{"formula": "Fe3Co3Ni4", "sg": "#99", "case": "-2% uniaxial strain parallel to [001]", "xc": "PBE", "lattice parameter a [Å]": 2.513, "c lattice constant [Å]": 17.53, "density ρ [g cm⁻³]": 8.687, "average nearest-neighbour interatomic distance [Å]": 2.481, "minimum first-shell distance around Fe [Å]": 2.504, "longest Fe bond length in the first coordination shell [Å]": 2.525}